First-principles data

We ran rev-vdW-DF2 on the band of the antisymmetric N-H stretch of weakly hydrogen-bonded NH2 bonded to Al and Mo (one mode per cell) at the reacting site after the step N-H* + MoO2Cl2 → N-MoO2Cl* + HCl on AlN(10-10) surface with each top-layer Al capped by one NH2 and each top-layer N by one H (simulation cell of 0.9 nm²) (remark: the product may have lower forms) and found that its band position (harmonic approximation) is 3356 cm^-1.
We ran r2SCAN meta-GGA on an O atom (bonded to 1 In and 3 Zn; 3.81 Å from the defect) at an O vacancy (charge +2; the missing O was bonded to 1 In, 1 Ga and 2 Zn; nearest metals Ga at 2.4 Å, In at 2.5 Å, Zn at 2.5 Å, Zn at 2.8 Å and Ga at 3.2 Å) in amorphous InGaZnO4 of low density (5.53 g/cm³) (remark: such values missed their lab check; a learned potential made the glass) and found that its electric quadrupole coupling constant C_Q of the O-17 nucleus is 2.72 MHz and its electric-field-gradient (EFG) asymmetry η is 0.10.
We ran rev-vdW-DF2 on Ti(cyclo[CCHCHCHCH])(CH3)2Cp adsorbed on Al-terminated Al3Ti(110) and found that its closest C(ads)–Al(surf) contact is 2.05 Å, its length of the longest Ti-C bond within the adsorbed species is 2.44 Å and its longest intra-adsorbate C-C bond length is 1.46 Å.
When an O atom (neighbours In at 2.06 Å (which has 3 O), In at 2.08 Å (5 O), In at 2.11 Å (5 O); 4.18 Å from the defect) at an O vacancy holding one H (charge 0; as H on metal; the missing O was bonded to 2 In and 1 Ga; nearest metals Ga at 1.9 Å, In at 2.2 Å, In at 2.3 Å, In at 3.4 Å and In at 3.5 Å) in amorphous In-Ga oxide (In:Ga = 2:1) is calculated with HSE06 on r²SCAN geometries (remark: a learned potential made the glass; this form is never the stable one in HSE06), the l = 0 component of the spin population in the atom's PAW augmentation sphere is 0.007 electrons and the p contribution to the atom's net spin in its projector augmented-wave (PAW) sphere is 0.081 electrons.
When the reaction Ru(CH2CHCH2)2(cod)* → Ru(CH2CHCH2)2* + cod* on Ru(0001) (cod: 1,5-cyclooctadiene) is calculated with RPBE//rev-vdW-DF2 (remark: it probably has a faster way to split; only an estimate, as no saddle converged; the reactant is unbound in this method, so this means little), the reaction barrier measured from the adsorbed reactant is 1.81 eV.
We ran rev-vdW-DF2 on the band of the Ge-O stretch of OH bonded to Ge (2 modes per cell) at the reacting site before the step O-H* + Hf(NMe2)4 → O-Hf(NMe2)3* + HNMe2 on Ge(100)-(2×1), with one OH and one H on each dimer, and every OH on the same side of the row (1.3 nm² cell) and found that its average length of the stretching bonds is 1.823 Å.
We ran rev-vdW-DF2 on TiHCl(ads) → TiH(ads) + Cl(ads) on TiN(100) with mixed N/Ti termination (remark: this method missed its lab check) and found that its reaction barrier measured from the adsorbed reactant is 1.57 eV.
We ran optB88-vdW//rev-vdW-DF2 on SiHOCH(CH2N(CH3)2)(CH3)(a) fragmentation to SiOCH(CH2N(CH3)2)(CH3)(a) + H(a) on (111)-oriented NiSi2 with a terminating layer of Si (remark: the same calculation in rev-vdW-DF2 missed its lab check) and found that its reaction barrier measured from the adsorbed reactant is 0.31 eV.